Computed values

| Formula | Case | Functional | Remark | Result |
|---|---|---|---|---|
| clean ruthenium (0001) surface | reaction Hf(MeCp)2Me(OMe) → Hf(MeCp)2(OMe)* + Me* (Hf(MeCp)2Me(OMe) = methoxo(methyl)bis(methylcyclopentadienyl)hafnium) at a full inhibitor layer of 3-hexyne (bound by hexyne → C6H9* + ½ H2; 3.2 per nm²), less one molecule per cell,, 1.57 nm² periodic slab model | r2SCAN+rVV10 | not checked against measurements; a product has no bond to the surface, and might desorb | reaction energy (from the separated reactants to the adsorbed products) 0.06 eV |
| the reaction cyclo[C(CC)CHCHCHCHCH]* → cyclo[C(CC)CCHCHCHCH]* + H* on Mo(111) | - | rev-vdW-DF2 | not checked against measurements | reaction energy (each species adsorbed separately) -0.25 eV |